Calculated properties

GFN1-xTB (tight binding) run on Ga7AlN8 in Cm, no. 8, uniaxial strain ∥ [010]: -1.5% finished: volume per atom = 13 Å3/atom
PET-OMat-S (machine-learned potential) run on In3GaAsSb3 in Cm, no. 8 (remark: without LO-TO splitting) finished: highest-frequency Γ mode without LO–TO splitting = 219 cm^-1
PET-MAD-S 1.6 (machine-learned potential) run on Na2SnPbI6 in P4/mmm, no. 123 finished: formation enthalpy = -0.9 eV per atom
DFT (LDA) run on Ag2O in P-3m1, no. 164, using the Ag2F cell parameters finished: electronic DOS g(EF) = 1.105 states/eV per atom, average Fermi velocity = 1.958 10⁵ m/s